DFT results

the reaction cyclo[CH(SiH3)CHCHCHCH]* → (Cp)* + SiH3* on Mo/Si-terminated tetragonal MoSi2(110)
functional: harmonic transition-state theory on RPBE//rev-vdW-DF2
remark: the barrier may be far too high, as the path may not begin at the reactant's lowest pose
log10(kf/s⁻¹) at 200 °C: 2.3
log10(kf/s⁻¹) at 300 °C: 4.3
log10(kf/s⁻¹) at 400 °C: 5.7
log10 of the backward rate constant in site⁻¹ s⁻¹ at 300 °C and unit coverages: 5.7
log10 of the fraction of gas-phase collisions with the surface that lead to reaction at 300 °C: -8.9

MoBr4* → MoBr3* + Br* on Mo(110) precovered with 10.7 NH/nm², 1.12 nm² surface supercell
functional: harmonic transition-state theory on optB88-vdW//rev-vdW-DF2
remark: the same calculation in rev-vdW-DF2 missed its lab check on clean surfaces' barriers; an adsorbed state may be short-lived; may be too fast, as any rise to the separated fragments isn't counted
log10(kf/s⁻¹) at 200 °C: 12.4
log10(kf/s⁻¹) at 300 °C: 12.4
log10(kf/s⁻¹) at 400 °C: 12.4

transfer of the cyclic CCHCHCHCH ligand from adsorbed Rh(cyclo[CCHCHCHCH])(CH2CHCHCH2) to the Rh(100) surface, giving Rh(CH2CHCHCH2)* and cyclo[CCHCHCHCH]*
functional: harmonic transition-state theory on r2SCAN+rVV10//rev-vdW-DF2
remark: the same calculation in rev-vdW-DF2 missed its lab check on barriers; an adsorbate's ring lies on the surface, and has nearly left its metal
log10(kf/s⁻¹) at 200 °C: 4.0
log10(kf/s⁻¹) at 300 °C: 5.5
log10(kf/s⁻¹) at 400 °C: 6.5

reaction cyclo[C(CCH2)CCHCHCH]* → cyclo[CCCHCHCH]* + CH2C* on Co/Si-terminated CoSi2(110)
functional: harmonic transition-state theory on rev-vdW-DF2
remark: this method missed its lab check on barriers; the barrier may be too low, as DFT didn't follow the whole path
log10(kf/s⁻¹) at 200 °C: -5.1
log10(kf/s⁻¹) at 300 °C: -1.8
log10(kf/s⁻¹) at 400 °C: 0.5

CHCHCCHCCH* + O* -> CHCHCCHCC* + OH* on Ir (100)
functional: harmonic transition-state theory on RPBE//rev-vdW-DF2
200 °C forward rate constant per site at unit coverages, log10(k/s⁻¹): 1.7
300 °C forward rate constant per site at unit coverages, log10(k/s⁻¹): 3.7
400 °C forward rate constant per site at unit coverages, log10(k/s⁻¹): 5.1
log10 of the backward rate constant in site⁻¹ s⁻¹ at 300 °C and unit coverages: 4.9

reaction H2* → 2 H* on Ru(10-15) precovered with 1.2 cymene per nm², 1.69 nm² cell, cymene: p-cymene
functional: harmonic transition-state theory on r2SCAN+rVV10//rev-vdW-DF2
remark: the same calculation in rev-vdW-DF2 missed its lab check on clean surfaces' barriers; an adsorbed state may be short-lived; it may split as it lands
log10(kf/s⁻¹) at 200 °C: 13.0
log10(kf/s⁻¹) at 300 °C: 13.1
log10(kf/s⁻¹) at 400 °C: 13.1

SiH3CH3* splitting into CH3* and SiH3* on the (111) facet of C54-TiSi2, Si-terminated, with 17.6 Ti per nm² preadsorbed, 1.36 nm² surface supercell
functional: harmonic transition-state theory on r2SCAN+rVV10//rev-vdW-DF2
remark: the same calculation in rev-vdW-DF2 missed its lab check on clean surfaces' barriers; the program warned about an electronic state; an adsorbed state may be short-lived; it may split as it lands; the barrier may be far too high, as the path may not begin at the reactant's lowest pose; the path may rise further; only an estimate, as no saddle converged; further bonds break past the saddle
log10(kf/s⁻¹) at 200 °C: -6.2
log10(kf/s⁻¹) at 300 °C: -2.6
log10(kf/s⁻¹) at 400 °C: -0.2

reaction AlH(CH3)Cl* → AlHCl* + CH3* on Al/Cu-terminated θ-CuAl2(101)
functional: harmonic transition-state theory on RPBE//rev-vdW-DF2
log10(kf/s⁻¹) at 200 °C: 6.6
log10(kf/s⁻¹) at 300 °C: 7.7
log10(kf/s⁻¹) at 400 °C: 8.4
log10 of the backward rate constant in site⁻¹ s⁻¹ at 300 °C and unit coverages: 7.7
log10 of the fraction of gas-phase collisions with the surface that lead to reaction at 300 °C: -3.5

reaction cyclo[C(CC)CCCHCH]* → CHCHC(CC)CC* on Al/Ru-terminated RuAl(110)
functional: harmonic transition-state theory on optB88-vdW//rev-vdW-DF2
remark: the same calculation in rev-vdW-DF2 missed its lab check on barriers
log10(kf/s⁻¹) at 200 °C: -1.2
log10(kf/s⁻¹) at 300 °C: 1.4
log10(kf/s⁻¹) at 400 °C: 3.2
log₁₀ of the backward rate constant kb (s⁻¹) at 300 °C: 6.8

the reaction Si3H8* → SiH3SiHSiH3* + H* on Co/Si-terminated CoSi(100) precovered with 8.5 Cl per nm², 1.17 nm² cell
functional: harmonic transition-state theory on r2SCAN+rVV10//rev-vdW-DF2
remark: the same calculation in rev-vdW-DF2 missed its lab check on clean surfaces' barriers; the surface itself rearranges; it may split as it lands; the layer rearranges into a higher form than its reference, and a lower one may exist; the barrier may be too low, as DFT didn't follow the whole path; the slab's lower magnetic state isn't used
log10(kf/s⁻¹) at 200 °C: -2.7
log10(kf/s⁻¹) at 300 °C: -0.5
log10(kf/s⁻¹) at 400 °C: 1.2

reaction Rh(CH2CHCH2)(CO)2* → Rh(CO)2* + CH2CHCH2* on Si-terminated MnP-type RhSi(011) (axes b < a < c) precovered with 20.2 Rh per nm², 1.58 nm² surface supercell
functional: harmonic transition-state theory on RPBE//rev-vdW-DF2
remark: an adsorbed state may be short-lived; it may split as it lands; the surface itself rearranges; may be too fast, as any rise to the separated fragments isn't counted
log10(kf/s⁻¹) at 200 °C: 13.0
log10(kf/s⁻¹) at 300 °C: 13.1
log10(kf/s⁻¹) at 400 °C: 13.1

reaction Al(C2H5)(Cp)* → Al(C2H5)* + (Cp)* on Al-terminated D023-ZrAl3(110)
functional: harmonic transition-state theory on optB88-vdW//rev-vdW-DF2
remark: the same calculation in rev-vdW-DF2 missed its lab check on barriers; no saddle, as the path falls straight to the products
log10(kf/s⁻¹) at 200 °C: 13.0
log10(kf/s⁻¹) at 300 °C: 13.1
log10(kf/s⁻¹) at 400 °C: 13.1
log10 of the backward rate constant in site⁻¹ s⁻¹ at 300 °C and unit coverages: 10.4

Pt–ring bond cleavage in adsorbed Pt(cyclo[CH2CH2CHCHCH2CHCHCH]) on Pt(111), giving Pt* and cyclo[CH2CH2CHCHCH2CHCHCH]*
functional: harmonic transition-state theory on optB88-vdW//rev-vdW-DF2
remark: the same calculation in rev-vdW-DF2 missed its lab check on barriers; the saddle has no imaginary mode on a rigid slab; the barrier may be too low, as DFT didn't follow the whole path; the barrier may be far too high, as the path may not begin at the reactant's lowest pose; DFT didn't follow the whole path
log10(kf/s⁻¹) at 200 °C: -1.6
log10(kf/s⁻¹) at 300 °C: 0.9
log10(kf/s⁻¹) at 400 °C: 2.7
log10 of the backward rate constant in site⁻¹ s⁻¹ at 300 °C and unit coverages: 5.9

reaction Sc(MeCp)3* → Sc(MeCp)2* + (MeCp)* on Al/Sc-terminated Al3Sc(111) precovered with 2.0 (MeCp) per nm², 2.03 nm² surface supercell
functional: harmonic transition-state theory on RPBE//rev-vdW-DF2
remark: the surface itself rearranges; the barrier may be too high, as the path starts above the reactants' lowest state; the layer rearranges into a higher form than its reference, and a lower one may exist; no saddle, and the path may rise further; may be too fast, as any rise to the separated fragments isn't counted; the reactant is unbound in this method, so this means little
log10(kf/s⁻¹) at 200 °C: -0.8
log10(kf/s⁻¹) at 300 °C: 1.4
log10(kf/s⁻¹) at 400 °C: 3.0

the reaction HCO* → CH* + O* on Si-terminated Mo3Si(110) precovered with 17.7 Si per nm², 1.35 nm² cell
functional: harmonic transition-state theory on rev-vdW-DF2
remark: this method missed its lab check on clean surfaces' barriers; the surface itself rearranges; the search may have missed a lower arrangement of the layer
log10(kf/s⁻¹) at 200 °C: 9.5
log10(kf/s⁻¹) at 300 °C: 10.1
log10(kf/s⁻¹) at 400 °C: 10.6

reaction Ni(iPr-dad)2* → Ni(iPr-dad)* + iPr-dad* on Al/Ni-terminated NiAl(110) precovered with 21.9 Ni per nm², 1.64 nm² cell, iPr-dad: 1,4-diisopropyl-1,4-diazabutadiene
functional: harmonic transition-state theory on optB88-vdW//rev-vdW-DF2
remark: the same calculation in rev-vdW-DF2 missed its lab check on clean surfaces' barriers; the barrier may be far too high, as the path may not begin at the reactant's lowest pose; the program warned about an electronic state; DFT didn't follow the whole path; may be too fast, as any rise to the separated fragments isn't counted
log10(kf/s⁻¹) at 200 °C: 5.4
log10(kf/s⁻¹) at 300 °C: 6.8
log10(kf/s⁻¹) at 400 °C: 7.8
log10 of the fraction of gas-phase collisions with the surface that lead to reaction at 300 °C: 0.0

WO2Cl2(a) → WO2Cl(a) + Cl(a) on Si-terminated t-WSi2(112) predosed to a coverage of 7.2 H atoms/nm², 1.24 nm² surface supercell
functional: harmonic transition-state theory on RPBE//rev-vdW-DF2
remark: the layer rearranges into a higher form than its reference, and a lower one may exist; the saddle has no imaginary mode on a rigid slab; may be too fast, as any rise to the separated fragments isn't counted
log10(kf/s⁻¹) at 200 °C: 7.6
log10(kf/s⁻¹) at 300 °C: 8.6
log10(kf/s⁻¹) at 400 °C: 9.2

surface reaction C2H2(ads) → CHC(ads) + H(ads) on ScSi(010) with mixed Sc/Si termination (c < a < b)
functional: harmonic transition-state theory on r2SCAN+rVV10//rev-vdW-DF2
remark: the same calculation in rev-vdW-DF2 missed its lab check on barriers
log10(kf/s⁻¹) at 200 °C: 4.9
log10(kf/s⁻¹) at 300 °C: 6.5
log10(kf/s⁻¹) at 400 °C: 7.6
log10 of the backward rate constant in site⁻¹ s⁻¹ at 300 °C and unit coverages: 5.7
log10 of the fraction of gas-phase collisions with the surface that lead to reaction at 300 °C: 0.0